Simulation summary

Calculations on the (001) surface of Gd2Pt [Pnma] with r2SCAN yield a ΔE_ads of undissociated H2S at the r²SCAN level of -0.60 eV.
With r2SCAN, we obtain for the (112) surface of LaPd2Ga2 [P4/nmm] a ΔE_ads of undissociated H2S at the r²SCAN level of -0.69 eV.